Simulation summary

Ni at the Σ11 (332) symmetric tilt grain boundary about [11̄0] in bcc Mo (one solute per 0.93 nm² of GB, occupying the most loosely packed Mo site) was studied in DFT-r2SCAN (remark: this method missed its lab check), where its segregation energy from a substitutional site in bulk Mo (negative if bound) equals -0.29 eV.